ScPdIn5 [P4/mmm], Ta_Sc, 1 out of 4 by PBEsol → substitution energy 3.0 eV
Hf2Zr2WC5 [R3m], Na_Hf (site 2 of 2), 1 out of 6 by PBEsol → substitution energy 7.3 eV